{"compound": "TiTaC", "space_group": "R3m", "system": "Zr substituting for Ta (site 1 of 2), 1 in 8", "method": "GGA-PBEsol", "energy of substitution [eV]": -0.01}
{"compound": "tetragonal CuPt2Co", "space_group": "P4/mmm, #123", "method": "HSE06", "remark": "doubtful: it includes the strain energy of another functional's geometry", "formation enthalpy [eV per atom]": -0.36}
{"compound": "tetragonal CuRh4(110)", "space_group": "I4/m, #87", "system": "4.2 Å film", "method": "r²SCAN", "surface energy σ [J m⁻²]": 2.76}
{"compound": "tetragonal W8Nb(100)", "space_group": "I4/mmm, #139", "system": "19.0 Å film", "method": "r²SCAN", "surface energy σ [J m⁻²]": 4.34}